Simulation summary

a-Ga-Zn-O (cation ratio Ga:Zn = 2:1), O atom (bonded to 2 Ga and 1 Zn; 2.95 Å from the defect) at an O vacancy holding one H (charge +1; as H on metal; the missing O was bonded to 3 Ga; nearest metals Ga at 1.8 Å, Ga at 1.9 Å, Ga at 2.9 Å, Ga at 3.5 Å and Zn at 3.5 Å) by LAK on r²SCAN geometries (remark: such values missed their lab check; a learned potential made the glass) => nuclear quadrupole coupling constant C_Q of ¹⁷O 5.67 MHz
zirconium silicate (ZrSiO₄) [I4₁/amd], La-La pair (La_Zr–La_Zr), charge +2, spin 2, about C2 symmetry, nucleus: La with 8 O at 2.30 to 2.73 Å, part of the defect, 4.85 Å from the atom with the most spin, mean of 2 alike by r²SCAN on HSE06 geometries (remark: the defect's images may have set the spin's place; the isotropic part lacks core polarization) => isotropic HFCC for lanthanum-139 6.87 MHz, ¹³⁹La dipolar hyperfine term A_dip (A∥ = A_iso + 2A_dip) -3.71 MHz
surface dissociation step CH₃CH₂CH₂CH₂* + * → CH₃CH₂CH₂CH* + H* on Co/Si-terminated CoSi₂(110) by rev-vdW-DF2 (remark: not checked against measurements) => reaction energy E_rxn, non-interacting separate adsorbates 0.00 eV
bixbyite In2O3 [Ia-3], Sc on In's site, C2-symmetric In site, charge +2 by HSE06 hybrid DFT => smallest eigenvalue of the on-site force-constant matrix of Sc 14.5 eV/Å², on-site force constant of Sc along the intermediate principal axis 19.5 eV/Å², on-site force constant of Sc along the stiffest direction 23.7 eV/Å²